DFT results

Q: What does PBEsol give for Fe₅Pt₄Mn (space group P4/m, tetragonal)?
A: The ρ_calc is 13.94 g/cm^3, the average nearest-neighbour interatomic distance is 2.624 angstrom, the unit cell dimension a is 5.938 angstrom, the unit cell dimension c is 3.764 angstrom and the avg. distance from Fe to its 12 NNs is 2.658 angstrom.

Task: estimate the HSE06 result for pyrite-type palladium pernitride (remark: doubtful: the k-points may have missed a band edge, or a crossing of bands).
Answer: calculated ε(lowest unoccupied) − ε(highest occupied) 0.171 eV

Task: estimate the r2SCAN result for the (110) GaAgSc₂ surface (space group P4/mmm, tetragonal) (9.3 Å film).
Answer: work function Φ 3.8 eV

Task: estimate the HSE06 result for PdRb₂Br₂ClI (space group Amm2, orthorhombic).
Answer: Debye temperature from elastic constants 121.1 K

Q: What does optB88-vdW give for Ba₂NCl (space group R3̄m, rhombohedral)?
A: The calculated max. energy gap near E_F is 1.035 eV and the calculated ε(lowest unoccupied) − ε(highest occupied) is 1.035 eV.

Q: What does B3LYP give for a neutral barium interstitial in VInBaF₆ (space group P3m1, trigonal) (27-atom cell)?
A: The calculated max. energy gap near E_F is 2.115 eV, the calculated ε(lowest unoccupied) − ε(highest occupied) is 0.656 eV, the net spin magnetization integrated over the cell is 8 μB and the maximum local spin moment is 2.263 μB.

Q: What does PBEsol give for the (110) Ni₄CoFe₂ surface (space group I4/mmm, tetragonal) (8.7 Å film)?
A: The γ_surf is 2.7 J/m².

Task: estimate the r2SCAN result for Sn substituting for P in NiAs-type AlP (space group P63/mmc) (1 in 18).
Answer: density of states within about 0.4 eV of the Fermi energy 0.170 states/eV per atom

Task: estimate the WC result for the (101̄0) InSbTe₂ surface (space group R3̄m, rhombohedral) (5.1 Å film).
Answer: work function Φ 4.2 eV

Q: What does PBEsol give for silicon on the gallium site in Sn₄GaMg₃ (space group Pmmm, orthorhombic) (1 in 4)?
A: The density of states within about 0.4 eV of the Fermi energy is 0.434 states/eV per atom.

Task: estimate the rVV10 result for a sheet of SnAsTe3 (space group R3m) (1 layer).
Answer: density of states within about 0.2 eV of the Fermi energy 0.579 states/eV per atom

Q: What does HSE06 give for lead on the tin site (next to 2 Ge and 2 Sn) in SnGe₃ (space group P1̄, triclinic) (1 in 8)?
A: The density of states within about 0.4 eV of the Fermi energy is 0.056 states/eV per atom.

Q: What does r2SCAN give for Al₄CoRh₅ (space group P4/mmm, tetragonal)?
A: The magnetic moment per atom is 0.3 μB per atom.

Task: estimate the r2SCAN+SOC result for the (100) InCd₂NaS₄ surface (space group I4̄2m, tetragonal) (6.0 Å film) (remark: doubtful: it includes the strain energy of another functional's geometry).
Answer: γ_surf 0.6 J/m²

Task: estimate the SOGGA result for molybdenum on the titanium site in NiWTi₂ (space group Fm3̄m, cubic) (1 in 16) (remark: doubtful: it includes the strain energy of another functional's geometry).
Answer: substitution energy E_sub 0.4 eV

Q: What does BEEF-vdW give for the (100) GaCu₂AsSe₄ surface (space group I4̄2m, tetragonal) (5.7 Å film) (remark: doubtful: it includes the strain energy of another functional's geometry)?
A: The γ_surf is 0.4 J/m².